Computed values

Crystal	Case	Method	Remark	Result
Rh(acac)(CO)2/O3/H2 thermal ALD process for Rh on Rh(211)	doses: 10 Pa for 2 s then 100 Pa for 10 s then 100 Pa for 10 s, with 5 s purges, acac: acetylacetonate	a mean-field microkinetic model on r²SCAN+rVV10//rev-vdW-DF2 (worse than guessing on published processes)	this model missed its lab check; every site acts as a step edge in the model; the precursor already loosens a ligand as it lands; the model has no sink for the precursor's carbon, so any that stays limits growth; saturation is unsure, as dense layers rebuild the surface; the slab's lower magnetic state isn't used	T_min of the ALD window (scan range 50–400 °C) 50 °C
one silicon atom incorporated on the aluminum sublattice of RhAl at 2.2 Å below the Al/Rh-terminated (110) face	-	BEEF-vdW on rescaled rev-vdW-DF2 geometries	the same calculation in rev-vdW-DF2 missed its lab check on pure metals	reaction energy ΔE for host + Si(s) → Si-substituted host + Al(s) 0.55 eV; ΔE_seg (this site minus the equivalent site at 4.3 Å depth) -0.24 eV
rock salt AlN with Mg on 16.7% of the cation sites and Ti on 16.7% of the cation sites	stress-free, one quasi-random Al32Mg8Ti8N48 cell	HSE06 on r²SCAN+rVV10 geometries	not checked against measurements	VBO vs. wurtzite phase, anion-site alignment 0.23 eV; CBM offset from the wurtzite phase with alignment at the anions -0.41 eV
CH3CH2C(O)CHCHCHCH(ads) on Ir(111)	-	r²SCAN+rVV10//rev-vdW-DF2	the same calculation in rev-vdW-DF2 missed its lab check	formation energy referenced to gas-phase CH4, H2O and H2 5.81 eV